DFT results

ordered Sn0.5Si0.5O2 (P21/c, #14), P = 2.5 GPa
functional: DFT-PBEsol
maximum distance from Si to its first-shell neighbors: 1.874 Å
volume change: -1.110 %

vanadium platinum silicide VPt2Si3 (Pmc21, #26), +3% equibiaxial strain in (001)
functional: DFT (r2SCAN)
maximum distance from Si to its first-shell neighbors: 3.074 Å
strain component in the direction normal to (001): -1.766 %

YRe2SiC (Cmcm, #63), +2% equibiaxial strain in (001)
functional: DFT-PBE
maximum distance from Si to its first-shell neighbors: 2.508 Å
strain component in the direction normal to (001): -2.006 %

ruthenium silicide Ru5Si3 (Pbam, #55), +1.6% equibiaxial strain in (001)
functional: DFT-PBEsol
maximum distance from Si to its first-shell neighbors: 3.141 Å
strain component in the direction normal to (001): -1.399 %